{"compound": "zero-bias junction of FE Hf0.5Zr0.5O2(001) (Pca2_1) with Ti-terminated TiN(111) on both sides", "system": "8 cation planes thick, ordered alloy, rock-salt TiN strained to fit the film, abrupt single-domain model, polarization counted from cubic fluorite, with Y in place of all the outermost cations and 1/2 O removed for each outermost cation at its top interface", "method": "PBEsol on r²SCAN+rVV10 geometries", "remark": "not checked against measurements", "difference between the polarities in the two interfaces' mean electron barrier (polarized up minus down) [eV]": -0.39, "energy difference between the polarities (polarized up minus down) [J/m²]": -0.53}
{"compound": "α-cristobalite SiO2(101) surface with 4.9 single silanol groups per nm²", "system": "O atom (bonded to C and Al; accepting an H bond from O; one of 2 alike) of intact adsorbed Al(OEt)3, adsorbed at a surface density of 0.61 × 10¹⁴ per cm²", "method": "HSE06 ΔSCF on r²SCAN+rVV10 geometries", "remark": "not checked against measurements", "core-level O 1s binding-energy shift (relative to O bonded to C and Al in gaseous Al(OEt)3) [eV]": -0.45}
{"compound": "Ir(111), with a quarter layer of O in fcc hollows (2×2)", "system": "band of the bend of CH bonded to two C and Ru (the 3rd highest in wavenumber of 7 such; one mode per cell) at the reacting site after the step RuCp2 → C10H9Ru* + H* (RuCp2 dissociates at a C-H bond of a ring), 1.0 nm² cell", "method": "r²SCAN+rVV10", "remark": "not checked against measurements; the product may have lower forms", "infrared intensity (per cell, field normal to the surface) [km/mol]": 0.0}
{"compound": "alpha-tin monoxide", "system": "gold interstitial defect", "method": "DD-RSH-CAM + a hydrogenic model with r²SCAN's band mass", "remark": "an unsure finite-size correction; a lower state may be missing; spin-orbit coupling matters here, and is left out; less sure for a partly filled d or f shell; the host's gap may be too wide; this method missed its lab check", "transition level above valence band (+1/0) [eV]": 0.55}
{"compound": "amorphous In-Ga oxide (In:Ga = 3:1)", "system": "O atom (bonded to 3 In and 1 Ga; 2.88 Å from the defect) at interstitial H (charge -1; as a hydroxyl; nearest metals In at 2.4 Å, Ga at 2.6 Å, In at 2.6 Å, In at 2.7 Å and In at 2.8 Å)", "method": "LAK on r²SCAN geometries", "remark": "such values missed their lab check; a learned potential made the glass; it may ionize in a larger cell; metals trap two of the electrons, and in HSE06 such forms are almost never as stable as charge +1", "quadrupole coupling C_Q of ¹⁷O [MHz]": -2.50}
{"compound": "gaseous Ge(vinyl)2", "system": "name: divinylgermanium", "method": "binary-encounter-Bethe (BEB) theory on G0W0 levels//ωB97X-D3(BJ)", "remark": "not checked against measurements", "electron energy at the peak of the ionization cross section [eV]": 64}
{"compound": "two-layer GeI2 slab with parallel orientation and AbC-AbC stacking order", "system": "sites labeled bottom to top, uppercase for anions and lowercase for cations", "method": "rev-vdW-DF2", "remark": "not checked against measurements", "valence band maximum relative to the vacuum above [eV]": -5.985, "conduction band minimum relative to the vacuum above [eV]": -3.954}
{"compound": "amorphous indium gallium magnesium oxide (In:Ga:Mg = 1:1:1 in atomic ratio) with interstitial hydrogen", "system": "154-atom supercell, sample 2, EF at the CBM, referenced to ½H2", "method": "r2SCAN", "remark": "a learned potential made the glass; not checked against measurements", "formation energy at the most stable site (charge +1) [eV]": -0.57, "formation energy at the most stable site (charge -1, counting only the hydride at -1) [eV]": 0.61}
{"compound": "monoclinic ZrO2", "space_group": "P21/c", "system": "Cl on O's site next to interstitial O, charge -2, spin 1/2, on the O site with 3 Zr at a mean 2.09 Å, about C1 symmetry, nucleus: Cl with 4 Zr at 2.46 to 2.79 Å and 6 O at 2.52 to 2.81 Å, part of the defect, 2.48 Å from the atom with the most spin", "method": "DD-PBE0 on HSE06 geometries", "quadrupole coupling eQVzz/h of ³⁵Cl [MHz]": 11.4, "net spin on the atom (in its Voronoi cell) [electrons]": 0.015}
{"compound": "amorphous In-Ga-Zn oxide (In:Ga:Zn = 3:1:1)", "system": "In atom (neighbours O at 2.14, 2.15, 2.21, 2.26, 2.27 and 2.31 Å; nearest metal Ga at 3.21 Å; 4.72 Å from the defect) at an O vacancy holding one H (charge 0; as H on metal; the missing O was bonded to 3 In; nearest metals In at 2.0 Å, In at 2.1 Å, In at 2.1 Å, Ga at 3.5 Å and In at 3.8 Å)", "method": "LAK on r²SCAN geometries", "remark": "a learned potential made the glass; it may ionize in a larger cell; this form is never the stable one in HSE06", "net s spin on the atom (in its PAW sphere) [electrons]": 0.003, "net p spin on the atom (in its PAW sphere) [electrons]": 0.001, "net d spin on the atom (in its PAW sphere) [electrons]": 0.001}
{"compound": "S-decorated regular Si-Si bond near the SiO2/Si(001) interface", "system": "at a depth of 0.2 Å in amorphous SiO2 from interface 2", "method": "HSE06", "remark": "one site in one model; this method missed its lab check", "isotropic Si-29 hyperfine coupling of the atom with the most spin (charge state +1) [MHz]": -721.1}
{"compound": "decomposition of adsorbed Ni(CH3NC(CH3)NCH2) to an adsorbed Ni atom and adsorbed CH3NC(CH3)NCH2 on the Al-terminated (100) surface of NiAl", "method": "r²SCAN+rVV10//rev-vdW-DF2", "remark": "the same calculation in rev-vdW-DF2 missed its lab check; the saddle has no imaginary mode on a rigid slab; an earlier saddle may be higher", "activation barrier from the adsorbed reactant [eV]": 0.96}
{"compound": "Si0.5Ge0.5(100)-(2×1):H (one H per dimer atom)", "system": "etch step (*Si)SiH3 → *SiH + SiH2(g) (SiH2 leaving; once the site has reacted with 2 H2), at the Si whose 1.48 Å and 2.35 Å bonds rupture, initially bound to H at 1.48, 1.48 and 1.49 Å and to Si at 2.35 Å, lateral cell area 1.22 nm²", "method": "r²SCAN+rVV10", "remark": "one random arrangement of the alloy; the saddle covers only part of the step", "Si-H distance at the transition state (a bond that the reaction forms) [Å]": 1.72, "Si-H distance at the transition state (a bond that the reaction breaks) [Å]": 1.68, "Si-Si distance at the transition state (a bond that the reaction breaks) [Å]": 2.40}
{"compound": "loss of one H atom from adsorbed H2O to the Mo(110) surface, leaving OH* and H*, at a CH2CHCHCH2 precoverage of 1.8 per nm²", "system": "periodic surface cell of 1.12 square nanometres", "method": "r²SCAN+rVV10//rev-vdW-DF2", "remark": "the same calculation in rev-vdW-DF2 missed its lab check on clean surfaces' barriers; the layer has a lower arrangement that the search missed", "activation barrier from the adsorbed reactant [eV]": 0.34, "reverse activation barrier from the separately adsorbed products [eV]": 2.09, "energy of the transition state less that on the clean surface, both relative to the gas [eV]": 0.04}
{"compound": "the reaction (CH3)2NNH2* → CH3N(CH2)NH2* + H* on Ru(0001) precovered with 1.3 hfac per nm²", "system": "1.59 nm² cell, hfac: hexafluoroacetylacetonate", "method": "harmonic transition-state theory on r²SCAN+rVV10//rev-vdW-DF2", "remark": "the same calculation in rev-vdW-DF2 missed its lab check on clean surfaces' barriers; may be too fast, as any rise to the separated fragments isn't counted", "log10 of the forward rate constant in s⁻¹ (200 °C)": 8.1, "log10 of the forward rate constant in s⁻¹ (300 °C)": 9.0, "log10 of the forward rate constant in s⁻¹ (400 °C)": 9.6}
{"compound": "a-GaF3", "system": "ligand transfer F* + TiCl4 → Cl* + TiFCl3, which hands Cl to a top Ga atom (originally bonded to 5 F), in-plane supercell area: 1.39 nm2", "method": "rev-vdW-DF2//r²SCAN+rVV10", "remark": "r2SCAN+rVV10 missed its lab check on barriers; a higher saddle may lie on the way; a ligand has nearly transferred in the adsorbed state; a lower path may exist; a more strongly bound state lies off this path; one site of one small amorphous model; the barrier may be largely the molecule's release from another site; the saddle may be that of another motion", "overall barrier (largest rise from any state to a later one, desorption included) [eV]": 0.46}